| Formula | Space group | Method | DOS near EF (about ±0.4 eV) [states/eV per atom] |
|---|---|---|---|
| Ta8Rh2GaSn | P422, #89 | r2SCAN meta-GGA | 0.818 |
| La4ZnCdAs8 | I-42m, #121 | GGA-PBEsol | 0.262 |